First-principles data

crystal & case & theory & remark & result \\
\hline
gas-phase negative ion formation via e⁻ + CHCl3 → CHCl2 + Cl⁻ & - & CCSD(T)//ωB97X-D3(BJ) & not checked against measurements & Eth (thermochemical, 0 K) -0.39 eV \\
gas-phase reaction HN(CH3)2 + cyclo[OSiH2OSiH2OSiH2OSiH2] → CH3N(CH3)SiH2OSiH2OSiH2OSiH2OH & second reactant: a molecular model of a siloxane ring of four Si; surface modeled: silica & transition-state theory with Eckart tunneling on ωB97M-V//ωB97X-D3(BJ) & not checked against measurements & base-10 logarithm of the high-pressure-limit probability of reaction per collision at 100 °C -18.3; base-10 logarithm of the high-pressure-limit probability of reaction per collision at 200 °C -15.7; base-10 logarithm of the high-pressure-limit probability of reaction per collision at 300 °C -13.9; base-10 logarithm of the high-pressure-limit probability of reaction per collision at 400 °C -12.7 \\
aqueous conversion of [SiO(C2H2O3)(OH)2]²⁻ (tetrahedral, singlet, ligand bound by 1 alcohol O) to [Si(C2H2O3)(OH)4]²⁻ (trigonal bipyramidal, singlet, ligand bound by 1 alcohol O) & balanced by liquid water; ligand, in any protonation state: glycolate & ωB97M-V/SMD//B3LYP-D4 with no outer waters & not checked against measurements & change in standard Gibbs free energy at 25 °C 12.0 kJ/mol \\
gas-phase reaction AsH2(iBu) → AsH3 + Me2C=CH2 & - & PBE0-D3(BJ) & not checked against measurements & enthalpy of activation at 298 K (one step) 248.3 kJ/mol; Δ‡S (one step, 298 K, 1 bar) 0 J/(mol K) \\
short-circuited W(110)/Hf0.5Zr0.5O2(001)/W(110) capacitor with a polar Pca2_1 film & 8 cation planes thick, ordered alloy, bcc W strained to fit the film, abrupt single-domain model, polarization counted from cubic fluorite, with 1/2 F added for each outermost cation at its top interface, polarized away from the top interface & LDA on r2SCAN+rVV10 geometries & the same calculation in HSE06 missed its lab check & φBn at the interface where P points from the electrode into the film 1.16 eV; electron barrier height for polarization directed toward the interface 1.56 eV; hole barrier Φh at the interface with negative bound polarization charge 2.83 eV; hole injection barrier at the electrode to which the polarization points 2.44 eV \\
isolated neutral Si–Ti diatomic system & lowest electronic state found, classical scattering by the repulsive part of the potential, by centre-of-mass energy & scalar-relativistic ωB97M-V & not checked against measurements & transport cross-section σtr at E = 100 eV 3.17 Å²; transport cross-section σtr at E = 300 eV 1.83 Å²; transport cross-section σtr at E = 1000 eV 0.808 Å²; transport cross-section σtr at E = 3000 eV 0.359 Å² \\
gaseous Ni(CO)2(N2) & name: dicarbonyl(dinitrogen)nickel & ωB97M-V//ωB97X-D3(BJ) & - & change in cation energy upon geometry optimization from the neutral structure -0.59 eV; ΔE_relax (anion, neutral geometry → anion geometry) -0.13 eV \\
added K atom in borophosphosilicate glass, 3 B + 2 P per 14 Si & charge +1, mean over cells' lowest sites & DFT-r2SCAN & this method missed its lab check; the glass is a bond-switching model & first-neighbour distance of the K atom 2.54 Å \\